Calculated properties

1. BrClPb3S2 (Cm, #8): mBEEF volume 33.0 Å³/atom
2. Au2HgGeS2Te2 (C2): PBEsol+D3(BJ) volume 24.6 Å³/atom
3. Al4As2InN3 (I-4m2, #119): LDA elastic stiffness coefficient c33 142.7 GPa, elastic stiffness coefficient c44 39.42 GPa, ν_VRH 0.344, empirically estimated Vickers hardness 6.490 GPa, longitudinal acoustic velocity (polycrystalline average) 6.229 km s⁻¹, shear sound speed (polycrystalline) 3.038 km s⁻¹
4. AgBr6LiTe (R3, #146): LDA shear modulus (VRH average) 12.41 GPa, E_VRH 32.85 GPa, maximum zone-centre vibrational frequency of the computational cell 290.1 1/cm, excess enthalpy over a mechanical mixture of R-3 Ag2TeBr6 and R-3 Li2TeBr6 3.737 meV/atom, ν_VRH 0.324
5. PdScYZn (Amm2, #38): LDA (remark: doubtful: it includes the strain energy of another functional's geometry) formation energy per atom -0.57 eV per atom
6. Bi2SiO5 (Cmc21): HSE06 volume 14.1 Å³/atom
7. AsGa5PSb3 (R3m, #160), biaxially strained by -1.6% in the (10-10) plane: r2SCAN cell length c 50.39 Å, density 5.377 g/cc, mean nearest-neighbor separation 2.485 Å, shortest center-to-vertex distance in the P coordination polyhedron 2.339 Å, maximum distance from P to its first-shell neighbors 2.513 Å, ε⊥ (normal to the (10-10) plane) 1.066 %
8. O8PbSi2Sn (Cmm2, #35): PET-MAD-S 1.6 (machine-learned potential) volume 10.2 Å³/atom
9. Cd3MgS3Se (P3m1, #156), at 4 GPa: r2SCAN (remark: without LO-TO splitting) ω_max(Γ) 347 1/cm
10. Al5CoY (P4/mmm, #123), +3% [100] uniaxial strain: HSE06 volume 17.3 Å³/atom
11. HgTe5Zn4 (R3m, #160): DD-r2SCANH+SOC calculated VBM–CBM gap 1.14 eV
12. F6Rb2RhTl (Fm-3m, #225): MS1 calculated VBM–CBM gap 2.85 eV